Calculated properties

Within DFT-LDA, ScCoTiSi2 (space group C2/m) (remark: doubtful: it includes the strain energy of another functional's geometry) is found to have a ΔHf of -0.87 eV atom⁻¹.
Ca3Sc2O6 (space group I4/mmm) was studied in HSE, where its ΔHf equals -3.21 eV atom⁻¹.